Q³ α-cristobalite SiO2(101) surface (4.9 SiOH nm⁻²), band of the O-C stretch of CH2 bonded to C and O (mixed with the C-C stretch of CH3 bonded to C; one mode per cell) at the reacting site after the step O-H* + SiMe3(OEt) → O-SiMe2(OEt)* + CH4, 1.6 nm² cell by r2SCAN+rVV10 (remark: such values missed their lab check in r2SCAN+rVV10; the product may have lower forms) => harmonic frequency 1051 1/cm